DFT results

| crystal | symmetry | system | theory | remark | energy of formation [eV] |
|---|---|---|---|---|---|
| Mg-Au-Bi compound MgAu₂Bi | P4/mmm | neutral magnesium antisite on the gold site (Mg_{Au}), supercell size: 32 atoms, reference: pure elements | r²SCAN | - | -0.02 |
| vanadium nickel silicide VNi₁₄Si | P4/mmm | neutral nickel monovacancy (v_{Ni}) (site 4 of 5), supercell size: 32 atoms, reference: pure elements | PET-OMat-S (machine-learned potential) | - | 1.35 |
| rubidium zinc oxide Rb₂Zn₃O₄ | C2/c | neutral oxygen monovacancy (V_{O}) (site 1 of 2), supercell size: 36 atoms, reference: pure elements | HSE | doubtful: it includes the strain energy of another functional's geometry | 4.14 |
| Pb₃S₂Te | P-1 | neutral lead monovacancy (V_{Pb}) (next to 5 S and 1 Te), supercell size: 24 atoms, reference: pure elements | PET-OMat-S (machine-learned potential) | - | 1.94 |
| ordered ZnGe₀.₅Si₀.₅N₂ | I-42m | neutral silicon antisite on the germanium site (Si_{Ge}), supercell size: 40 atoms, reference: pure elements | GGA-PBEsol | - | -2.12 |
| Sr-Ta-Ir compound SrTaIr | P4/nmm | neutral iridium monovacancy (V_{Ir}), supercell size: 24 atoms, reference: pure elements | r²SCAN | - | 4.47 |
| strontium iridium copper silicide Sr₂Ir₂CuSi₃ | Amm2 | neutral silicon antisite on the copper site (Si_{Cu}), supercell size: 32 atoms, reference: pure elements | MACE-MPA-0 (machine-learned potential) | - | -0.36 |
| In₅GaTeSe₅ | P3m1 | neutral gallium antisite on the indium site (Ga_{In}) (site 4 of 5), supercell size: 36 atoms, reference: pure elements | r2SCAN+D3(BJ) | - | 0.09 |